At the r2SCAN level, Co5Al4Ge (R-3m) shows a site magnetic moment (max.) of 0.74 μB, a magnetization of 0.00 T, a modulus of the electron spin polarization P(EF) of 0.00 % and an E(lowest non-FM order) − E(FM) of -19 meV per magnetic atom. At the r2SCAN+U level, Ni3WO6 (R-3) shows a site magnetic moment (max.) of 1.68 μB, a magnetization of 0.00 T and an E(lowest non-FM order) − E(FM) of -4 meV per magnetic atom. According to OFR2, MnFeSi2 (P2_1) has a site magnetic moment (max.) of 0.83 μB, a magnetization of 0.27 T, a modulus of the electron spin polarization P(EF) of 93 % and an E(lowest non-FM order) − E(FM) of 9 meV per magnetic atom. According to r2SCAN, Ti2CrB2 (P4/mbm) has a site magnetic moment (max.) of 1.46 μB, a magnetization of 0.00 T, a modulus of the electron spin polarization P(EF) of 0.00 % and an E(lowest non-FM order) − E(FM) of -63 meV per magnetic atom.